First-principles data

* K₃Ta₂NbO₉ in #123, Cl substituting for O (ClO) (site 2 of 4), substituted fraction x = 1/36: SevenNet-0 (machine-learned potential) substitution energy 2.7 eV
* Ta₂NbGe₆ in #21: DFT (r2SCAN) density of states within about 0.2 eV of the Fermi level 0.365 states/eV per atom
* InGaS₂ in #164: CHGNet 0.3.0+D3(BJ) (machine-learned potential) volume 23 Å³/atom
* InGaAlN₃ (001) surface in #4, 4.9 Å thick film: SCAN computed smallest direct gap 1.634 eV
* δ-GaSe in #186, 2D sheet, number of layers: 3: HSE06@PBE ionization potential 5.7 eV [lab value: GaSe (phase not stated): ionisation energy 5.4 eV]
* AgBiS (010) surface in #62, 6.6 Å thick film: HSEsol computed band gap 1.1 eV
* MgHg₃ZnTe₅ in #44, neutral Hg vacancy (VHg) (site 1 of 3), 30-atom host supercell: DFT-PBEsol mean outward shift of the defect site's first shell of neighbours -0.318 Å, largest shift of a host atom 0.384 Å
* WC-type TaC (112̄0) surface, 6.0 Å thick film: DFT-PBEsol surface energy 2.9 J/m2 [lab value: TaC (phase not stated): mean surface energy 1.29 J/m² (1373 K)]
* Sc₂InAl₂N₅ (100) surface in #12, 4.4 Å thick film: SevenNet-l3i5 (machine-learned potential) surface energy 2.3 J/m2
* Ga₂Al₂P₃As in #25, neutral Al vacancy (VAl), 32-atom simulation cell, with respect to the elemental phases: MACE-MPA-0 (machine-learned potential) formation energy 3.3 eV
* NaLiNb₂O₆ in #146, N substituting for O (NO) (4-fold site), substituted fraction x = 1/24: DFT (r2SCAN) substitution energy 5.3 eV
* TaNbRu₂ (110) surface in #123, 6.4 Å thick film: PET-MAD-S 1.6 (machine-learned potential) surface energy 2.7 J/m2
* C16 Zr2Ni in I4/mcm, Ti substituting for Zr, 1 in 16: DFT (r2SCAN) (remark: doubtful: it includes the strain energy of another functional's geometry) substitution energy 0.2 eV
* HfTiNbN₃ in #44: PET-OMat-S (machine-learned potential) volume 11 Å³/atom
* TiNbRu₄Al₂ in #166, neutral Al vacancy (VAl), 32-atom simulation cell, with respect to the elemental phases: DFT (r2SCAN) (remark: doubtful: it includes the strain energy of another functional's geometry) formation energy 5.5 eV
* CoAuSi₂ (100) surface in #31, 7.0 Å thick film: DFT-PBE density of states within about 0.2 eV of the Fermi level 0.570 states/eV per atom